Relaxed structures from a DFT study of Zr at the coincidence interface of Mo(110) with TiN(001)

They can include metastable forms and reference structures, such as a clean host or a free molecule. Learned potentials proposed many of the starting structures, and made any amorphous part.

A periodic cell (Mo69N40Ti40Zr), relaxed in r2SCAN with the first 32 atoms held:
150
Lattice="8.1857 0 0 1.819 10.29 0 0 0 22.2019" pbc="T T T"
N 4.09 0.006 18.455
N 6.087 2.063 18.514
N 3.911 8.24 18.514
N 8.182 0.006 18.633
Ti 6.169 0.065 18.627
Ti 4.034 2.012 18.583
Ti 6.021 4.099 18.626
Ti 3.978 6.204 18.626
Ti 5.964 8.291 18.583
Ti 3.829 10.238 18.627
N 2.019 2.012 18.674
Ti 8.172 2.114 18.725
N 4.009 4.093 18.707
N 8.087 4.115 18.713
Ti 1.993 4.153 18.685
N 1.911 6.188 18.713
N 5.989 6.21 18.707
Ti 8.005 6.15 18.685
Ti 1.826 8.189 18.725
N 7.979 8.291 18.674
Mo 4.085 3.926 20.912
Mo 5.914 6.377 20.912
Mo 2.296 1.406 21.02
Mo 7.702 8.897 21.02
Mo 7.676 1.219 21.227
Mo 5.025 1.287 21.184
Mo 6.89 3.856 21.203
Mo 3.109 6.447 21.203
Mo 4.973 9.016 21.184
Mo 2.322 9.084 21.227
Mo 1.296 3.853 21.275
Mo 8.702 6.45 21.275
Mo 4.089 0.006 1.065
Mo 3.177 2.606 1.11
Mo 5.88 2.581 1.096
Mo 2.302 5.145 1.15
Mo 5.001 5.152 1.096
Mo 4.115 7.723 1.098
Mo 6.82 7.699 1.113
Mo 1.368 0.049 1.157
Mo 0.457 2.555 1.171
Mo 7.696 5.16 1.153
Mo 9.539 7.75 1.173
Mo 8.628 10.257 1.157
Mo 2.283 1.29 3.347
Mo 4.994 1.297 3.35
Mo 5.896 6.443 3.349
Mo 7.715 1.294 3.371
Mo 1.363 3.861 3.361
Mo 4.099 3.865 3.35
Mo 6.813 3.868 3.359
Mo 3.188 6.438 3.353
Mo 8.634 6.441 3.364
Mo 2.277 9.009 3.368
Mo 4.997 9.011 3.352
Mo 7.707 9.017 3.351
Mo 1.363 0.013 5.588
Mo 4.079 0.015 5.557
Mo 6.808 0.009 5.587
Mo 0.459 2.574 5.573
Mo 3.19 2.581 5.587
Mo 5.897 2.57 5.569
Mo 2.283 5.149 5.568
Mo 4.999 5.143 5.582
Mo 7.708 5.135 5.554
Mo 4.093 7.734 5.562
Mo 6.796 7.728 5.592
Mo 9.539 7.742 5.561
Mo 2.289 1.296 7.79
Mo 5.025 1.335 7.836
Mo 7.732 1.274 7.805
Mo 1.361 3.788 7.798
Mo 6.87 3.847 7.786
Mo 4.09 3.879 7.821
Mo 3.172 6.426 7.768
Mo 5.837 6.412 7.827
Mo 2.276 9.049 7.808
Mo 4.968 8.984 7.849
Mo 7.68 9.072 7.786
Zr 8.638 6.464 7.869
Mo 6.412 0.146 9.981
Mo 3.74 2.021 10.04
Mo 8.36 2.43 10.006
Mo 1.702 7.943 10.036
Mo 6.298 8.25 10.017
Mo 3.612 10.169 9.982
Mo 5.7 4.008 10.081
Mo 2.214 4.487 10.082
Mo 4.262 6.258 10.099
Mo 7.722 5.753 10.197
Ti 0.002 0.006 12.11
Ti 4.097 0.003 12.063
Ti 1.998 2.083 12.135
Ti 6.091 2.055 12.134
Ti 3.92 8.245 12.138
Ti 8.009 8.219 12.143
N 2.035 0.001 12.175
N 6.157 0.008 12.178
N 4.029 2.047 12.209
N 8.15 2.073 12.196
Ti 3.995 4.127 12.211
Ti 8.097 4.11 12.2
Ti 1.902 6.184 12.2
Ti 6.009 6.164 12.21
N 1.86 8.229 12.218
N 5.979 8.25 12.201
N 1.961 4.138 12.272
N 6.031 4.089 12.273
N 3.965 6.202 12.261
N 8.051 6.167 12.298
N 4.093 0.004 14.248
Ti 2.042 0 14.278
Ti 6.145 0.012 14.282
N 8.186 0.006 14.29
Ti 4.04 2.048 14.3
N 1.997 2.062 14.32
N 6.093 2.058 14.289
Ti 8.144 2.063 14.303
Ti 3.962 6.191 14.347
Ti 1.861 8.237 14.307
N 3.912 8.242 14.29
N 8.006 8.239 14.322
Ti 5.964 8.251 14.305
Ti 1.96 4.127 14.369
N 3.999 4.119 14.36
Ti 6.038 4.104 14.361
N 8.093 4.119 14.363
N 1.911 6.18 14.359
N 6.003 6.179 14.364
Ti 8.04 6.173 14.357
N 2.041 0.007 16.447
Ti 4.09 0.006 16.442
N 6.141 0.005 16.448
Ti 8.185 0.005 16.489
Ti 1.988 2.054 16.511
N 4.044 2.06 16.453
Ti 6.103 2.052 16.46
N 8.142 2.059 16.487
N 1.95 4.119 16.534
Ti 3.993 4.115 16.534
N 6.05 4.121 16.504
Ti 8.101 4.111 16.518
Ti 1.9 6.191 16.517
N 3.952 6.179 16.498
Ti 6.008 6.187 16.54
N 8.05 6.183 16.531
N 1.859 8.244 16.491
Ti 3.898 8.248 16.459
N 5.957 8.241 16.453
Ti 8.013 8.248 16.513

A slab (Mo69N40Ti40Zr), relaxed in r2SCAN with the first 32 atoms held:
150
Lattice="8.1857 0 0 1.819 10.29 0 0 0 33.25" pbc="T T F"
N 4.089 0.005 12.863
N 6.086 2.062 12.922
N 3.911 8.238 12.922
N 8.182 0.005 13.041
Ti 6.168 0.064 13.035
Ti 4.034 2.011 12.991
Ti 6.02 4.098 13.034
Ti 3.977 6.202 13.034
Ti 5.963 8.289 12.991
Ti 3.829 10.236 13.035
N 2.019 2.01 13.082
Ti 8.172 2.113 13.133
N 4.009 4.092 13.115
N 8.086 4.113 13.121
Ti 1.993 4.152 13.093
Ti 8.005 6.148 13.093
N 1.911 6.187 13.121
N 5.988 6.208 13.115
Ti 1.825 8.187 13.133
N 7.979 8.29 13.082
Mo 4.084 3.924 15.32
Mo 5.913 6.376 15.32
Mo 2.296 1.404 15.428
Mo 7.701 8.896 15.428
Mo 7.676 1.217 15.636
Mo 5.024 1.285 15.592
Mo 6.889 3.854 15.612
Mo 3.108 6.446 15.612
Mo 4.973 9.015 15.592
Mo 2.321 9.083 15.636
Mo 1.295 3.851 15.683
Mo 8.702 6.449 15.683
N 2.042 0.005 6.498
N 6.136 0.005 6.498
N 4.043 2.067 6.505
N 8.138 2.067 6.509
N 1.952 4.123 6.532
N 6.045 4.124 6.524
N 3.952 6.176 6.524
N 8.045 6.177 6.532
N 1.859 8.233 6.509
N 5.954 8.234 6.505
Ti 4.089 0.005 6.669
Ti 8.182 0.005 6.69
Ti 1.997 2.068 6.703
Ti 6.091 2.07 6.686
Ti 3.998 4.125 6.713
Ti 8.091 4.125 6.714
Ti 1.906 6.175 6.714
Ti 5.999 6.176 6.712
Ti 3.906 8.231 6.685
Ti 8 8.232 6.703
Ti 2.038 0.005 8.713
N 4.089 0.005 8.677
Ti 6.14 0.005 8.713
N 8.182 0.005 8.716
N 1.997 2.065 8.735
Ti 4.042 2.066 8.723
N 6.092 2.065 8.701
Ti 8.14 2.064 8.722
Ti 1.952 4.121 8.746
Ti 6.044 4.125 8.739
N 8.092 4.122 8.747
N 1.906 6.178 8.747
Ti 3.953 6.175 8.739
Ti 8.045 6.179 8.746
Ti 1.857 8.236 8.722
N 3.905 8.235 8.701
Ti 5.955 8.235 8.722
N 8.001 8.235 8.735
N 3.998 4.122 8.752
N 6 6.178 8.751
Ti 4.089 0.005 10.831
Ti 6.102 2.06 10.843
Ti 3.895 8.24 10.843
N 2.038 0.005 10.871
N 6.14 0.005 10.872
Ti 8.182 0.005 10.862
Ti 1.989 2.057 10.879
N 4.042 2.064 10.872
N 8.141 2.062 10.905
N 1.95 4.12 10.932
Ti 3.994 4.117 10.909
N 6.047 4.125 10.903
Ti 8.098 4.114 10.885
Ti 1.9 6.187 10.885
N 3.951 6.176 10.903
Ti 6.003 6.183 10.908
N 8.047 6.18 10.932
N 1.856 8.238 10.905
N 5.956 8.236 10.872
Ti 8.008 8.243 10.879
Mo 4.087 0.005 17.673
Mo 3.176 2.606 17.733
Mo 5.878 2.582 17.706
Mo 4.998 5.152 17.71
Mo 4.114 7.719 17.715
Mo 6.818 7.698 17.725
Mo 1.366 0.049 17.771
Mo 0.455 2.553 17.788
Mo 2.297 5.142 17.768
Mo 7.694 5.158 17.769
Mo 9.536 7.749 17.788
Mo 8.629 10.255 17.777
Mo 2.287 1.287 19.97
Mo 4.994 1.294 19.98
Mo 7.707 1.299 19.979
Mo 1.351 3.87 19.985
Mo 4.097 3.856 19.967
Mo 6.809 3.869 19.98
Mo 3.185 6.433 19.968
Mo 5.897 6.438 19.975
Mo 8.634 6.442 19.976
Mo 2.281 9.007 19.983
Mo 4.998 9.01 19.966
Mo 7.7 9.016 19.972
Mo 1.359 0.014 22.196
Mo 4.092 0.023 22.225
Mo 3.172 2.59 22.199
Mo 5.891 2.567 22.231
Mo 8.631 2.571 22.205
Mo 7.705 5.142 22.208
Mo 2.268 5.154 22.197
Mo 4.992 5.154 22.216
Mo 4.096 7.74 22.195
Mo 6.818 7.729 22.199
Mo 9.537 7.72 22.187
Mo 8.639 10.288 22.203
Mo 2.283 1.288 24.43
Mo 4.996 1.294 24.425
Mo 7.719 1.313 24.43
Mo 4.103 3.847 24.445
Mo 1.35 3.87 24.393
Mo 3.158 6.434 24.415
Mo 5.884 6.441 24.436
Mo 2.281 9.008 24.385
Mo 5.011 9.011 24.443
Mo 7.72 9.04 24.422
Mo 6.811 3.853 24.458
Mo 8.594 6.453 24.457
Mo 7.766 5.141 26.511
Mo 5.035 5.212 26.515
Mo 3.955 7.672 26.5
Mo 1.305 0.019 26.562
Mo 0.542 2.571 26.559
Mo 2.965 2.723 26.587
Mo 2.297 5.087 26.572
Mo 9.544 7.767 26.574
Mo 8.907 10.178 26.586
Zr 6.722 7.847 26.818

A slab (Mo69N40Ti40Zr), relaxed in r2SCAN with the first 32 atoms held:
150
Lattice="8.1857 0 0 1.819 10.29 0 0 0 33.25" pbc="T T F"
N 4.089 0.005 12.863
N 6.086 2.062 12.922
N 3.911 8.238 12.922
N 8.182 0.005 13.041
Ti 6.168 0.064 13.035
Ti 4.034 2.011 12.991
Ti 6.02 4.098 13.034
Ti 3.977 6.202 13.034
Ti 5.963 8.289 12.991
Ti 3.829 10.236 13.035
N 2.019 2.01 13.082
Ti 8.172 2.113 13.133
N 4.009 4.092 13.115
N 8.086 4.113 13.121
Ti 1.993 4.152 13.093
Ti 8.005 6.148 13.093
N 1.911 6.187 13.121
N 5.988 6.208 13.115
Ti 1.825 8.187 13.133
N 7.979 8.29 13.082
Mo 4.084 3.924 15.32
Mo 5.913 6.376 15.32
Mo 2.296 1.404 15.428
Mo 7.701 8.896 15.428
Mo 7.676 1.217 15.636
Mo 5.024 1.285 15.592
Mo 6.889 3.854 15.612
Mo 3.108 6.446 15.612
Mo 4.973 9.015 15.592
Mo 2.321 9.083 15.636
Mo 1.295 3.851 15.683
Mo 8.702 6.449 15.683
N 2.042 0.005 6.499
N 6.136 0.005 6.499
N 4.043 2.067 6.505
N 8.138 2.067 6.509
N 1.952 4.123 6.532
N 6.045 4.124 6.524
N 3.952 6.176 6.524
N 8.045 6.177 6.532
N 1.859 8.233 6.509
N 5.954 8.233 6.505
Ti 4.089 0.005 6.669
Ti 8.182 0.005 6.69
Ti 1.997 2.068 6.703
Ti 6.091 2.07 6.685
Ti 3.998 4.124 6.712
Ti 8.091 4.125 6.714
Ti 1.906 6.175 6.714
Ti 5.999 6.176 6.712
Ti 3.906 8.231 6.685
Ti 8 8.232 6.703
Ti 2.038 0.005 8.713
N 4.089 0.005 8.677
Ti 6.14 0.005 8.713
N 8.182 0.005 8.716
N 1.997 2.065 8.735
Ti 4.042 2.066 8.722
N 6.092 2.065 8.701
Ti 8.14 2.064 8.722
Ti 1.952 4.121 8.746
Ti 6.044 4.125 8.739
N 8.092 4.122 8.747
N 1.905 6.178 8.746
Ti 3.953 6.175 8.74
Ti 8.045 6.179 8.747
Ti 1.857 8.236 8.721
N 3.905 8.235 8.701
Ti 5.956 8.234 8.722
N 8.001 8.235 8.735
N 3.998 4.122 8.751
N 6 6.178 8.752
Ti 4.089 0.005 10.83
Ti 6.102 2.06 10.843
Ti 3.895 8.24 10.843
N 2.038 0.005 10.872
N 6.14 0.005 10.872
Ti 8.182 0.005 10.861
Ti 1.989 2.057 10.878
N 4.042 2.064 10.872
N 8.141 2.062 10.904
N 1.95 4.12 10.931
Ti 3.994 4.117 10.908
N 6.047 4.125 10.903
Ti 8.098 4.113 10.885
Ti 1.9 6.187 10.885
N 3.951 6.176 10.903
Ti 6.003 6.183 10.909
N 8.047 6.18 10.932
N 1.856 8.238 10.904
N 5.956 8.236 10.872
Ti 8.008 8.243 10.879
Mo 4.089 0.003 17.678
Mo 3.176 2.597 17.727
Mo 5.878 2.575 17.717
Mo 5.001 5.143 17.714
Mo 4.118 7.717 17.708
Mo 6.819 7.7 17.729
Mo 1.369 0.043 17.782
Mo 0.454 2.549 17.793
Mo 2.303 5.137 17.764
Mo 7.695 5.154 17.765
Mo 9.538 7.748 17.785
Mo 8.629 10.253 17.778
Mo 2.293 1.281 19.975
Mo 4.994 1.291 19.983
Mo 7.709 1.281 19.988
Mo 1.358 3.848 19.981
Mo 4.096 3.854 19.977
Mo 6.809 3.854 19.98
Mo 3.183 6.432 19.966
Mo 5.897 6.434 19.968
Mo 8.638 6.434 19.97
Mo 2.289 9.01 19.986
Mo 5.01 9.008 19.981
Mo 7.705 9.015 19.975
Mo 6.804 0.006 22.233
Mo 0.461 2.579 22.185
Mo 3.196 2.561 22.245
Mo 5.892 2.556 22.221
Mo 4.992 5.142 22.192
Mo 7.719 5.141 22.18
Mo 2.269 5.154 22.18
Mo 4.108 7.725 22.195
Mo 6.822 7.7 22.196
Mo 9.545 7.712 22.183
Mo 3.177 10.288 22.19
Mo 5.899 10.284 22.256
Mo 7.775 1.27 24.418
Mo 1.314 3.867 24.416
Mo 6.807 3.869 24.375
Mo 3.155 6.416 24.367
Mo 5.892 6.446 24.421
Mo 8.646 6.431 24.411
Mo 7.766 8.947 24.439
Mo 2.322 8.966 24.411
Mo 5.002 8.98 24.441
Mo 2.219 1.305 24.451
Mo 4.068 3.93 24.47
Zr 5.009 1.301 24.856
Mo 8.491 2.584 26.549
Mo 1.397 7.642 26.543
Mo 6.927 7.753 26.481
Mo 1.273 0.056 26.569
Mo 2.849 2.636 26.633
Mo 2.239 5.069 26.591
Mo 7.611 5.176 26.551
Mo 4.534 6.295 26.719
Mo 8.962 10.079 26.676
Mo 5.311 4.035 26.787

A slab (Mo69N40Ti40Zr), relaxed in r2SCAN with the first 32 atoms held:
150
Lattice="8.1857 0 0 1.819 10.29 0 0 0 33.25" pbc="T T F"
N 4.089 0.005 12.863
N 6.086 2.062 12.922
N 3.911 8.238 12.922
N 8.182 0.005 13.041
Ti 6.168 0.064 13.035
Ti 4.034 2.011 12.991
Ti 6.02 4.098 13.034
Ti 3.977 6.202 13.034
Ti 5.963 8.289 12.991
Ti 3.829 10.236 13.035
N 2.019 2.01 13.082
Ti 8.172 2.113 13.133
N 4.009 4.092 13.115
N 8.086 4.113 13.121
Ti 1.993 4.152 13.093
Ti 8.005 6.148 13.093
N 1.911 6.187 13.121
N 5.988 6.208 13.115
Ti 1.825 8.187 13.133
N 7.979 8.29 13.082
Mo 4.084 3.924 15.32
Mo 5.913 6.376 15.32
Mo 2.296 1.404 15.428
Mo 7.701 8.896 15.428
Mo 7.676 1.217 15.636
Mo 5.024 1.285 15.592
Mo 6.889 3.854 15.612
Mo 3.108 6.446 15.612
Mo 4.973 9.015 15.592
Mo 2.321 9.083 15.636
Mo 1.295 3.851 15.683
Mo 8.702 6.449 15.683
N 2.042 0.005 6.498
N 6.136 0.005 6.498
N 4.044 2.067 6.505
N 8.138 2.067 6.509
N 1.952 4.123 6.532
N 6.045 4.124 6.524
N 3.952 6.176 6.523
N 8.045 6.177 6.532
N 1.859 8.233 6.509
N 5.954 8.234 6.505
Ti 4.089 0.005 6.669
Ti 8.182 0.005 6.69
Ti 1.997 2.068 6.703
Ti 6.091 2.07 6.685
Ti 3.998 4.125 6.713
Ti 8.091 4.125 6.714
Ti 1.906 6.175 6.714
Ti 5.999 6.176 6.712
Ti 3.906 8.231 6.685
Ti 8 8.232 6.702
Ti 2.038 0.005 8.713
N 4.089 0.005 8.676
Ti 6.14 0.006 8.713
N 8.182 0.005 8.716
N 1.997 2.065 8.735
Ti 4.042 2.066 8.722
N 6.092 2.065 8.701
Ti 8.14 2.064 8.722
Ti 1.952 4.121 8.746
Ti 6.045 4.125 8.739
N 8.092 4.122 8.747
N 1.906 6.178 8.747
Ti 3.953 6.176 8.739
Ti 8.045 6.179 8.746
Ti 1.857 8.236 8.722
N 3.905 8.235 8.7
Ti 5.956 8.235 8.722
N 8.001 8.235 8.735
N 3.998 4.122 8.751
N 6 6.178 8.752
Ti 4.089 0.005 10.831
Ti 6.102 2.06 10.843
Ti 3.895 8.241 10.843
N 2.038 0.005 10.872
N 6.14 0.005 10.872
Ti 8.182 0.005 10.861
Ti 1.989 2.057 10.879
N 4.042 2.064 10.872
N 8.141 2.062 10.905
N 1.951 4.12 10.932
Ti 3.994 4.117 10.907
N 6.047 4.125 10.903
Ti 8.098 4.114 10.885
Ti 1.9 6.187 10.885
N 3.951 6.176 10.903
Ti 6.003 6.183 10.909
N 8.047 6.18 10.932
N 1.856 8.238 10.904
N 5.956 8.236 10.872
Ti 8.008 8.243 10.88
Mo 4.091 0.006 17.676
Mo 3.182 2.606 17.722
Mo 5.882 2.583 17.713
Mo 5.002 5.153 17.711
Mo 4.117 7.721 17.709
Mo 6.823 7.7 17.73
Mo 1.371 0.049 17.779
Mo 0.462 2.554 17.788
Mo 2.301 5.147 17.77
Mo 7.697 5.161 17.764
Mo 9.542 7.753 17.786
Mo 8.634 10.256 17.775
Mo 2.293 1.29 19.97
Mo 5.004 1.297 19.967
Mo 7.716 1.299 19.986
Mo 1.366 3.867 19.967
Mo 4.099 3.866 19.968
Mo 6.822 3.871 19.968
Mo 3.19 6.445 19.972
Mo 5.898 6.449 19.969
Mo 8.648 6.444 19.987
Mo 2.293 9.011 19.985
Mo 5.009 9.011 19.983
Mo 7.713 9.018 19.978
Mo 1.357 0.014 22.207
Mo 4.083 0.005 22.223
Mo 6.823 0.004 22.205
Mo 0.46 2.579 22.202
Mo 3.182 2.583 22.192
Mo 5.894 2.574 22.193
Mo 2.293 5.169 22.203
Mo 5.013 5.169 22.195
Mo 7.733 5.154 22.186
Mo 1.375 7.734 22.209
Mo 4.107 7.749 22.243
Mo 6.841 7.729 22.205
Mo 2.303 1.279 24.444
Mo 5.016 1.281 24.443
Mo 7.713 1.32 24.409
Mo 1.377 3.871 24.423
Mo 4.092 3.872 24.417
Mo 6.826 3.889 24.414
Mo 3.201 6.446 24.449
Mo 5.904 6.449 24.439
Mo 8.673 6.444 24.408
Mo 5.008 9.005 24.43
Mo 7.705 9.016 24.415
Mo 2.27 9.046 24.492
Mo 1.312 0.137 26.5
Mo 0.486 2.5 26.539
Mo 3.24 2.623 26.516
Mo 5.903 2.746 26.531
Mo 2.268 5.082 26.504
Mo 5.019 5.15 26.52
Mo 7.719 5.17 26.579
Mo 7.062 7.526 26.603
Mo 9.485 7.686 26.554
Zr 6.694 0.052 26.826

A slab (Mo69N40Ti40Zr), relaxed in r2SCAN with the first 32 atoms held:
150
Lattice="8.1857 0 0 1.819 10.29 0 0 0 33.25" pbc="T T F"
N 4.089 0.005 12.863
N 6.086 2.062 12.922
N 3.911 8.238 12.922
N 8.182 0.005 13.041
Ti 6.168 0.064 13.035
Ti 4.034 2.011 12.991
Ti 6.02 4.098 13.034
Ti 3.977 6.202 13.034
Ti 5.963 8.289 12.991
Ti 3.829 10.236 13.035
N 2.019 2.01 13.082
Ti 8.172 2.113 13.133
N 4.009 4.092 13.115
N 8.086 4.113 13.121
Ti 1.993 4.152 13.093
Ti 8.005 6.148 13.093
N 1.911 6.187 13.121
N 5.988 6.208 13.115
Ti 1.825 8.187 13.133
N 7.979 8.29 13.082
Mo 4.084 3.924 15.32
Mo 5.913 6.376 15.32
Mo 2.296 1.404 15.428
Mo 7.701 8.896 15.428
Mo 7.676 1.217 15.636
Mo 5.024 1.285 15.592
Mo 6.889 3.854 15.612
Mo 3.108 6.446 15.612
Mo 4.973 9.015 15.592
Mo 2.321 9.083 15.636
Mo 1.295 3.851 15.683
Mo 8.702 6.449 15.683
N 2.042 0.005 6.499
N 6.136 0.005 6.499
N 4.043 2.067 6.505
N 8.138 2.067 6.51
N 1.952 4.123 6.532
N 6.045 4.124 6.524
N 3.952 6.176 6.524
N 8.045 6.177 6.532
N 1.859 8.233 6.51
N 5.954 8.233 6.505
Ti 4.089 0.005 6.669
Ti 8.182 0.005 6.69
Ti 1.997 2.068 6.703
Ti 6.091 2.069 6.686
Ti 3.998 4.125 6.713
Ti 8.091 4.125 6.714
Ti 1.906 6.175 6.715
Ti 5.999 6.176 6.713
Ti 3.906 8.23 6.686
Ti 8 8.232 6.703
Ti 2.038 0.005 8.714
N 4.089 0.005 8.677
Ti 6.14 0.005 8.713
N 8.182 0.005 8.716
N 1.997 2.065 8.735
Ti 4.042 2.066 8.722
N 6.092 2.065 8.701
Ti 8.14 2.064 8.722
Ti 1.952 4.121 8.746
Ti 6.045 4.125 8.739
N 8.092 4.122 8.747
N 1.906 6.178 8.747
Ti 3.953 6.175 8.739
Ti 8.045 6.179 8.746
Ti 1.857 8.236 8.722
N 3.905 8.235 8.701
Ti 5.955 8.234 8.722
N 8.001 8.235 8.735
N 3.998 4.122 8.752
N 6 6.178 8.752
Ti 4.089 0.005 10.831
Ti 6.102 2.06 10.843
Ti 3.895 8.24 10.843
N 2.038 0.005 10.872
N 6.14 0.005 10.872
Ti 8.182 0.005 10.862
Ti 1.989 2.057 10.88
N 4.042 2.064 10.872
N 8.141 2.062 10.905
N 1.951 4.12 10.932
Ti 3.994 4.117 10.908
N 6.047 4.125 10.903
Ti 8.098 4.114 10.886
Ti 1.899 6.187 10.885
N 3.951 6.176 10.903
Ti 6.003 6.183 10.91
N 8.047 6.18 10.932
N 1.856 8.238 10.905
N 5.956 8.236 10.872
Ti 8.008 8.243 10.88
Mo 4.091 0.004 17.672
Mo 3.175 2.601 17.725
Mo 5.882 2.581 17.714
Mo 4.996 5.149 17.708
Mo 4.118 7.719 17.713
Mo 6.819 7.695 17.733
Mo 1.367 0.044 17.778
Mo 0.46 2.551 17.784
Mo 2.301 5.144 17.77
Mo 7.696 5.158 17.769
Mo 9.538 7.748 17.787
Mo 8.631 10.252 17.775
Mo 2.294 1.285 19.968
Mo 4.995 1.289 19.966
Mo 7.709 1.291 19.985
Mo 1.356 3.861 19.978
Mo 4.101 3.864 19.969
Mo 6.813 3.865 19.959
Mo 3.181 6.437 19.974
Mo 5.899 6.444 19.974
Mo 8.642 6.436 19.99
Mo 2.287 9.005 19.991
Mo 5 9.008 19.984
Mo 7.707 9.012 19.974
Mo 1.343 0.005 22.206
Mo 6.808 0.001 22.206
Mo 3.173 2.566 22.197
Mo 5.894 2.567 22.201
Mo 8.637 2.582 22.188
Mo 2.294 5.161 22.197
Mo 5.005 5.153 22.194
Mo 7.725 5.158 22.203
Mo 4.106 7.732 22.227
Mo 6.828 7.72 22.208
Mo 9.546 7.731 22.21
Mo 5.902 10.278 22.242
Mo 2.285 1.288 24.438
Mo 4.987 1.288 24.449
Mo 7.699 1.296 24.407
Mo 1.36 3.847 24.416
Mo 4.097 3.866 24.418
Mo 6.809 3.865 24.424
Mo 8.66 6.419 24.412
Mo 3.171 6.453 24.446
Mo 5.887 6.459 24.449
Mo 2.3 9.013 24.418
Mo 4.998 9.02 24.431
Mo 7.737 8.984 24.493
Mo 3.17 2.587 26.518
Mo 5.92 2.658 26.506
Mo 2.286 4.994 26.532
Mo 4.949 5.113 26.521
Mo 7.704 5.237 26.541
Mo 6.874 7.597 26.506
Mo 6.885 0.052 26.554
Mo 1.124 0.209 26.6
Mo 0.469 2.569 26.579
Zr 1.489 7.685 26.831

A slab (Mo70N40Ti40Zr), relaxed in r2SCAN with the first 32 atoms held:
151
Lattice="8.1857 0 0 1.819 10.29 0 0 0 33.25" pbc="T T F"
N 4.089 0.005 12.863
N 6.086 2.062 12.922
N 3.911 8.238 12.922
N 8.182 0.005 13.041
Ti 6.168 0.064 13.035
Ti 4.034 2.011 12.991
Ti 6.02 4.098 13.034
Ti 3.977 6.202 13.034
Ti 5.963 8.289 12.991
Ti 3.829 10.236 13.035
N 2.019 2.01 13.082
Ti 8.172 2.113 13.133
N 4.009 4.092 13.115
N 8.086 4.113 13.121
Ti 1.993 4.152 13.093
Ti 8.005 6.148 13.093
N 1.911 6.187 13.121
N 5.988 6.208 13.115
Ti 1.825 8.187 13.133
N 7.979 8.29 13.082
Mo 4.084 3.924 15.32
Mo 5.913 6.376 15.32
Mo 2.296 1.404 15.428
Mo 7.701 8.896 15.428
Mo 7.676 1.217 15.636
Mo 5.024 1.285 15.592
Mo 6.889 3.854 15.612
Mo 3.108 6.446 15.612
Mo 4.973 9.015 15.592
Mo 2.321 9.083 15.636
Mo 1.295 3.851 15.683
Mo 8.702 6.449 15.683
Zr 3.034 1.049 4.658
N 2.086 0.034 6.319
N 4.006 2.04 6.309
N 8.097 2.088 6.537
N 6.028 4.119 6.518
N 3.954 6.175 6.511
N 8.048 6.176 6.543
N 1.881 8.237 6.503
N 5.987 8.19 6.544
N 8.002 10.271 6.522
N 1.924 4.163 6.573
Ti 8.175 0.001 6.669
Ti 6.104 2.072 6.666
Ti 1.893 2.167 6.687
Ti 3.995 4.152 6.688
Ti 8.056 4.15 6.73
Ti 1.903 6.183 6.728
Ti 6.007 6.165 6.724
Ti 3.913 8.199 6.661
Ti 8.042 8.205 6.718
Ti 6.019 10.189 6.654
Ti 2.07 0.024 8.627
Ti 4.019 2.045 8.647
N 0.011 0.008 8.698
N 4.098 0.001 8.712
Ti 6.141 0.008 8.727
N 6.082 2.061 8.684
Ti 8.141 2.06 8.739
N 3.992 4.114 8.734
Ti 6.027 4.111 8.74
Ti 3.955 6.173 8.739
Ti 1.879 8.248 8.723
N 3.915 8.243 8.683
Ti 5.955 8.237 8.74
N 8.013 8.234 8.747
N 1.992 2.068 8.768
Ti 1.957 4.119 8.766
N 8.083 4.122 8.758
N 1.908 6.183 8.757
N 6.001 6.172 8.76
Ti 8.046 6.179 8.77
N 2.04 0.004 10.844
Ti 4.088 0.01 10.837
N 4.041 2.065 10.845
Ti 6.103 2.06 10.841
Ti 3.895 8.239 10.841
Ti 0 0.005 10.864
N 6.144 0.006 10.875
Ti 1.989 2.054 10.901
N 8.14 2.061 10.911
N 1.95 4.119 10.938
Ti 3.996 4.115 10.906
N 6.045 4.124 10.905
Ti 8.096 4.111 10.884
Ti 1.902 6.188 10.89
N 3.952 6.176 10.902
Ti 6.003 6.181 10.913
N 8.048 6.18 10.94
N 1.86 8.239 10.907
N 5.958 8.236 10.877
Ti 8.013 8.246 10.88
Mo 4.09 0.005 17.677
Mo 3.178 2.6 17.727
Mo 5.88 2.58 17.712
Mo 5 5.151 17.71
Mo 4.119 7.721 17.711
Mo 6.821 7.701 17.727
Mo 1.367 0.046 17.778
Mo 0.461 2.552 17.789
Mo 2.305 5.144 17.767
Mo 7.695 5.158 17.767
Mo 9.539 7.75 17.789
Mo 8.631 10.257 17.778
Mo 2.296 1.282 19.977
Mo 4.995 1.295 19.978
Mo 7.708 1.291 19.986
Mo 1.359 3.858 19.975
Mo 4.103 3.861 19.972
Mo 6.819 3.866 19.973
Mo 3.182 6.436 19.973
Mo 5.897 6.442 19.971
Mo 8.642 6.444 19.975
Mo 2.292 9.011 19.986
Mo 5.004 9.007 19.978
Mo 7.704 9.02 19.977
Mo 1.357 0.012 22.209
Mo 6.825 0.001 22.209
Mo 0.464 2.579 22.199
Mo 3.177 2.586 22.21
Mo 5.886 2.558 22.211
Mo 7.721 5.14 22.184
Mo 2.28 5.163 22.184
Mo 5.001 5.152 22.195
Mo 4.116 7.745 22.21
Mo 6.824 7.717 22.21
Mo 9.537 7.724 22.199
Mo 4.091 0.007 22.25
Mo 2.285 1.274 24.448
Mo 7.695 1.315 24.428
Mo 1.342 3.868 24.418
Mo 4.108 3.858 24.436
Mo 6.827 3.877 24.383
Mo 3.175 6.426 24.383
Mo 5.894 6.446 24.437
Mo 8.661 6.436 24.418
Mo 2.308 8.988 24.428
Mo 7.717 9.03 24.448
Mo 4.994 1.315 24.472
Mo 5.008 8.989 24.472
Mo 3.047 2.579 26.509
Mo 8.612 2.617 26.515
Mo 1.391 7.687 26.515
Mo 6.957 7.726 26.509
Mo 1.169 0.11 26.577
Mo 2.336 5.091 26.559
Mo 7.668 5.213 26.559
Mo 8.835 10.194 26.578
Mo 5.411 4.018 26.749
Mo 4.592 6.287 26.749
